First-principles data

Q: What does r2SCAN on r2SCAN+rVV10 geometries give for a Pca2_1 HfO2 (001) slab in vacuum (3 cation layers) (polar axis c, with 2 H2O taken up on each face and 1 × (H⁺ taken off on the positive face and H⁺ added on the negative face) per 26 Å² cell) (remark: not checked against measurements; sensitive to the arrangement of H)?
A: The electron potential energy in vacuum outside the positive polar surface minus that outside the negative one is 0.48 eV.